Calculated properties

compound; system; method; remark; result
O in place of one Si atom 4.5 Å below the Si-terminated hexagonal MoSi2(10-11) surface; O relaxes off the site; BEEF-vdW on rescaled rev-vdW-DF2 geometries; the same calculation in rev-vdW-DF2 missed its lab check on pure metals; E_sub (O from H2O(g) − H2(g), Si to Si(s)) 3.22 eV
substitutional W at a site 4.6 Å below the Ru(10-10) surface; -; BEEF-vdW on rescaled rev-vdW-DF2 geometries; the same calculation in rev-vdW-DF2 missed its lab check on pure metals; formation energy of substitutional W on the Ru site (referenced to the elemental solids) -0.25 eV
ZrSi2(021) slab with one Ru atom substituted at the Zr site 1.1 Å below its Si-terminated surface; axes c < a < b; BEEF-vdW on rescaled rev-vdW-DF2 geometries; the same calculation in rev-vdW-DF2 missed its lab check on pure metals; "formation energy of substitutional Ru on the Zr site (referenced to the elemental solids) 1.13 eV; energy change on moving the impurity to this site from an equivalent site 4.6 Å below the surface -1.40 eV"
P in place of one Si atom 3.3 Å below the Ni/Si-terminated NiSi(010) surface; axes b < a < c; r²SCAN+rVV10 on rescaled rev-vdW-DF2 geometries; the same calculation in rev-vdW-DF2 missed its lab check on pure metals; "E_subst for P replacing Si, with μ(P) = E(PH3, gas) − (3/2)E(H2, gas) and μ(Si) = E(solid Si) per atom -0.04 eV; energy change on moving the impurity to this site from an equivalent site 5.0 Å below the surface 0.03 eV"
Ru_W in WSi2(112) (tetragonal, Si-terminated, site depth 1.2 Å); -; rev-vdW-DF2; this method missed its lab check on pure metals; "formation energy of substitutional Ru on the W site (referenced to the elemental solids) -0.75 eV; energy change on moving the impurity to this site from an equivalent site 5.1 Å below the surface -0.41 eV"
substitutional P at a site 4.0 Å below the Rh(110) surface; -; rev-vdW-DF2; this method missed its lab check on pure metals; "E_subst for P replacing Rh, with μ(P) = E(PH3, gas) − (3/2)E(H2, gas) and μ(Rh) = E(solid Rh) per atom -0.60 eV; energy change on moving the impurity to this site from an equivalent site 5.2 Å below the surface -0.02 eV"
C substituting for one Al atom in the top layer of Al/Ni-terminated NiAl(110); C relaxes off the site; rev-vdW-DF2; this method missed its lab check on pure metals; energy cost of replacing one aluminum atom by carbon, relative to gaseous CH4 less 2 H2 and to solid aluminum 4.54 eV
substitutional Ti at a site 4.1 Å below the Cu(111) surface; -; RPBE on rescaled rev-vdW-DF2 geometries; the same calculation in rev-vdW-DF2 missed its lab check on pure metals; formation energy of substitutional Ti on the Cu site (referenced to the elemental solids) 0.17 eV
Ru substituting for one Si atom at a depth of 0.6 Å in Si-terminated C54 TiSi2(111); axes a < b < c, Ru relaxes off the site; rev-vdW-DF2; "this method missed its lab check on pure metals; the clean surface is partly reconstructed; metastable, as a structure with a displaced host atom lies lower"; "formation energy of substitutional Ru on the Si site (referenced to the elemental solids) 1.10 eV; energy change on moving the impurity to this site from an equivalent site 4.4 Å below the surface 0.00 eV"
W in place of one Ti atom 1.3 Å below the Al-terminated γ-TiAl(110) surface; indices of the four-atom cell; r²SCAN+rVV10 on rescaled rev-vdW-DF2 geometries; "the same calculation in rev-vdW-DF2 missed its lab check on pure metals; the slab may have a lower magnetic state"; "formation energy of substitutional W on the Ti site (referenced to the elemental solids) 0.75 eV; energy change on moving the impurity to this site from an equivalent site 4.2 Å below the surface 0.07 eV"
substitutional P at a site 0.7 Å below the Mo(111) surface; -; rev-vdW-DF2; this method missed its lab check on pure metals; "E_subst for P replacing Mo, with μ(P) = E(PH3, gas) − (3/2)E(H2, gas) and μ(Mo) = E(solid Mo) per atom -1.73 eV; energy change on moving the impurity to this site from an equivalent site 5.2 Å below the surface -1.71 eV"
Pt in place of one Al atom 4.0 Å below the Al-terminated Al3Ta(110) surface; -; RPBE on rescaled rev-vdW-DF2 geometries; the same calculation in rev-vdW-DF2 missed its lab check on pure metals; formation energy of substitutional Pt on the Al site (referenced to the elemental solids) -0.06 eV
CoSi2(111) slab with one Ge atom substituted at the Co site 0.7 Å below its Si-terminated surface; Ge relaxes off the site; RPBE on rescaled rev-vdW-DF2 geometries; "the same calculation in rev-vdW-DF2 missed its lab check on pure metals; the thin clean slab is slightly more stable with its upper planes slid"; "energy to replace one cobalt atom with germanium, using solid germanium and ferromagnetic solid cobalt as reservoirs 1.14 eV; energy change on moving the impurity to this site from an equivalent site 3.8 Å below the surface -1.18 eV"
substitutional Mg at a site 2.2 Å below the Ti(0001) surface; -; rev-vdW-DF2; "this method missed its lab check on pure metals; magnetic, but relaxed without spin"; formation energy of substitutional Mg on the Ti site (referenced to the elemental solids) 0.71 eV
single Ta-for-Ir substitution 0.3 Å under the mixed Al–Ir termination of IrAl(110); -; rev-vdW-DF2; this method missed its lab check on pure metals; "formation energy of substitutional Ta on the Ir site (referenced to the elemental solids) 1.37 eV; energy change on moving the impurity to this site from an equivalent site 4.4 Å below the surface -1.53 eV"
Cl-doped ferromagnetic Ni(111) (one Ni site substituted, 2.0 Å below the surface); -; RPBE on rescaled rev-vdW-DF2 geometries; the same calculation in rev-vdW-DF2 missed its lab check on pure metals; "energy to replace nickel with chlorine, using ferromagnetic solid nickel and gas-phase HCl minus ½ H2 as reservoirs 3.46 eV; energy change on moving the impurity to this site from an equivalent site 4.0 Å below the surface -0.02 eV"
substitutional Ga at the Si site 4.2 Å below the Si-terminated (011) surface of MnP-type RhSi; axes b < a < c; r²SCAN+rVV10 on rescaled rev-vdW-DF2 geometries; the same calculation in rev-vdW-DF2 missed its lab check on pure metals; E_subst for Ga replacing Si, with μ(Ga) = E(GaH3, gas) − (3/2)E(H2, gas) and μ(Si) = E(solid Si) per atom -0.85 eV
substitutional Mn at a site 3.8 Å below the Ir(100) surface; -; r²SCAN+rVV10 on rescaled rev-vdW-DF2 geometries; "the same calculation in rev-vdW-DF2 missed its lab check on pure metals; the real surface reconstructs, unlike this one"; Mn-for-Ir replacement energy relative to a single Mn atom in vacuum and solid Ir -4.24 eV
TaSi2(10-12) slab with one Cu atom substituted at the Ta site 1.2 Å below its Si-terminated surface; -; BEEF-vdW on rescaled rev-vdW-DF2 geometries; the same calculation in rev-vdW-DF2 missed its lab check on pure metals; "formation energy of substitutional Cu on the Ta site (referenced to the elemental solids) 1.69 eV; energy change on moving the impurity to this site from an equivalent site 4.2 Å below the surface -1.70 eV"
amorphous Ru37Ta37N26 with one Ru atom replaced by Na; mean over sites; PBEsol on r²SCAN geometries; "not checked against measurements; a learned potential made the glass; only 2 sites gave a value"; ΔE_sub, reference: bulk Na, bulk Ru 2.28 eV
Br in place of one Pt atom 2.3 Å below the Pt(111) surface; -; RPBE on rescaled rev-vdW-DF2 geometries; the same calculation in rev-vdW-DF2 missed its lab check on pure metals; "substitution energy ΔE_sub (Br source: HBr gas minus 0.5 H2, Pt sink: solid Pt) 3.15 eV; energy change on moving the impurity to this site from an equivalent site 4.6 Å below the surface -0.31 eV"
single Cl-for-Ti substitution 0.2 Å under the mixed Si–Ti termination of Ti5Si3(0001); Cl relaxes off the site; RPBE on rescaled rev-vdW-DF2 geometries; the same calculation in rev-vdW-DF2 missed its lab check on pure metals; substitution energy ΔE_sub (Cl source: HCl gas minus 0.5 H2, Ti sink: solid Ti) -0.21 eV
Mg in place of one Co atom 4.3 Å below the Co/Si-terminated CoSi(100) surface; -; RPBE on rescaled rev-vdW-DF2 geometries; "the same calculation in rev-vdW-DF2 missed its lab check on pure metals; the clean slab may be magnetic"; energy to replace one cobalt atom with magnesium, using solid magnesium and ferromagnetic solid cobalt as reservoirs 2.24 eV
Mg substituting for one Si atom at a depth of 3.0 Å in Si-terminated NiSi2(111); -; BEEF-vdW on rescaled rev-vdW-DF2 geometries; the same calculation in rev-vdW-DF2 missed its lab check on pure metals; "formation energy of substitutional Mg on the Si site (referenced to the elemental solids) -0.41 eV; energy change on moving the impurity to this site from an equivalent site 4.6 Å below the surface -0.09 eV"